DFT results

Within LAK ΔSCF on r2SCAN geometries, an Al atom (bonded to 1 O at 1.86 Å and 6 Ti at 2.73 to 3.18 Å; 2.8 Å from the defect's centre; in the electrode's outer plane) at Si on Ti's site (in the electrode's outer plane) in a stack of Ti3AlC(001)/m-HfO2(001)/Ti3AlC(001) stack (remark: atoms' shifts narrowly missed their lab check; one small model of the interface; atoms move off their sites; the stack's own moments are left out) is found to have a core-level Al 2p binding energy (from the Fermi level, calibrated to one measured line) of 73.06 eV.